When C7H6N6O2 [P-1] is calculated with r2SCAN+rVV10 shifted to the HSE06 gap, the refractive index (589 nm, 49° from c) is 1.57, the refractive index at 589 nm for light polarized in a second direction, also 49° from c is 1.93 and the n(589 nm) at 29° from the b axis is 2.22.
When Nb2WFe5B2 [P4/mbm] is calculated with DFT-r2SCAN, the DOS at the Fermi level (SOC included) is 0.50 per eV per atom and the cohesive energy per atom with spin-orbit coupling (SOC) is 5.73 eV per atom.
We ran DFT-r2SCAN on Zr5Rh6Zn [Immm] and found that its spectral reflectance R(λ) at 450 nm is 42 %, its spectral reflectance R(λ) at 550 nm is 40 %, its spectral reflectance R(λ) at 633 nm is 42 % and its spectral reflectance R(λ) at 650 nm is 44 %.
We ran DFT-r2SCAN on Ca2Au3Ga2 [C2/m] and found that its minimum gold–gallium bond distance d_min is 2.63 Å and its minimum calcium–gold bond distance d_min is 3.09 Å.
We ran DFT-r2SCAN on K2Zn(SeO4)2·6H2O [P2_1/c] and found that its magnitude of the Zn quadrupole coupling constant is 12.3 MHz, its highest zero-field quadrupole resonance frequency of the Zn nuclei is 3.69 MHz, its selenium electric field gradient (V_zz) is -1.65 ×10²¹ V/m² and its Se quadrupolar asymmetry parameter η_Q is 0.67.
When Sr2Ca3Ga5Si5 [P-6m2] is calculated with DFT-r2SCAN, the bulk modulus K is 60 GPa.
When Sc3Ir7P4 [C2/m] is calculated with DFT-r2SCAN, the volume per atom is 14.9 A^3/atom.
When C9H12OS5 [P-1] is calculated with r2SCAN+rVV10 shifted to the HSE06 gap, the photon energy hν at the 1 per micron onset of direct absorption is 3.01 eV, the theoretical absorption onset relative to the band gap is 0.05 eV, the photon energy hν at the 10 per micron onset of direct absorption is 3.25 eV, the direct optical absorption coefficient α at λ = 589 nm is 0.00 per μm and the ideal solar cell efficiency η (thickness L = 0.5 μm, direct absorption) is 4.4 %.
When Hf2Ni9Te [P4/mmm] is calculated with DFT-r2SCAN, the net magnetic moment μ is 0.00 μB per atom.
When La4Co2Sn [Cc] is calculated with DFT-r2SCAN, the theoretical band-gap energy (incl. SOC) is 0.00 eV.
When Ca2Ni4Ge3Sb [P-4m2] is calculated with DFT-r2SCAN, the unscreened Drude plasma frequency ħω_p is 4.55 eV, the minimum unscreened plasma energy over polarizations is 2.50 eV, the first (lowest) plasmon energy is 15.40 eV, the quasi-static Q_LSPR (−ε_1/ε_2) at 633 nm is 0.49, the fraction of incident sunlight absorbed by an opaque specimen is 39 % and the daylight transmission at 10 nm thickness is 41 %.
When Nb2Pd3Se8 [Pbam] is calculated with DFT-r2SCAN, the palladium 4d occupation number per atom is 8.9, the palladium 4d band centre (filled states only, valence band top at zero) is -3.01 eV, the niobium 4d occupation number per atom is 4.0, the selenium 4p occupation number per atom is 4.3 and the selenium 4p band centre (filled states only, valence band top at zero) is -2.74 eV.